Formula	System	Method	Remark	Result
Cl-covered Si(111)	reaction P(SiH3)3(g) + Cl* → P(SiH3)2* + SiH3Cl(g) (exchange with a surface group; the two bonds swap partners) at a surface Si atom, 1.15 nm² cell	r²SCAN+rVV10	so low a frequency is only rough	lower bound on the transition state's imaginary frequency 80 cm-1
Cl-terminated Si(001)-2×1 (except at the reaction site)	reaction Br* + H* → HBr(g) (recombinative desorption) at the two atoms of one dimer (Ge-Br and Ge-H), lateral cell size 2.36 nm²	r²SCAN+rVV10	so low a frequency is only rough	lower bound on the transition state's imaginary frequency 60 cm-1
β-Si3N4(0001) with 6.0 NH2 and 6.0 NH per nm²	etch step (*N)2(*NH)Sn(NH2) + HCl(g) → (*N)2(*NH)SnCl + NH3(g) (HCl replacing NH2; Sn in place of the reacting Si atom), 1.50 nm² cell	r²SCAN+rVV10	the saddle covers only a later part of the step; so low a frequency is only rough	lower bound on the transition state's imaginary frequency 93 cm-1
amorphous SiO2 with 1.4 × 10¹⁴ free OH groups/cm²	etch step (*O)SiF3 + HF(g) + H2O(g) → *OH + H2O(g) + SiF4(g) (HF breaking the last Si-O back bond, with H2O as the proton's relay; once the site has reacted with 2 HF), scission of the 1.59 Å bond at the Si with starting bonds Si-F 1.56, 1.57, 1.58 Å and Si-O 1.59 Å, in-plane cell area 1.45 nm²	r²SCAN+rVV10	one patch of a glass that a learned potential made; one site of one small amorphous model; the saddle covers only a later part of the step; the surface is metastable, as it has a lower form; so low a frequency is only rough	lower bound on the transition state's imaginary frequency 105 cm-1
(111)-oriented germanium in which every top surface atom carries one H atom	etch step (*Ge)SiI3 + HF(g) + H2O(g) → *GeH + H2O(g) + SiI3F(g) (HF breaking the last Si-Ge back bond, with H2O as the proton's relay), 1.25 nm² slab model	r²SCAN+rVV10	the saddle covers only part of the step; so low a frequency is only rough	lower bound on the transition state's imaginary frequency 87 cm-1
amorphous Al2O3 surface with OH groups at a density of 7.2 nm⁻², following the adsorption step Ru(PhEt)(Et-chd) + O-H* → O-Ru(PhEt)(Et-chd·H)*	reaction Ru(PhEt)(Et-chd·H)* + H2 → Ru(Et-chd·H)(H2)* + PhEt (with further changes of bonds), slab cell with a surface area of 1.11 nm²	r²SCAN+rVV10	one patch of a glass that a learned potential made; the slab has a lower form	lower bound on the transition state's imaginary frequency 235 cm-1; zero-point correction to the transition-state energy (relative to the separated reactants) 0.07 eV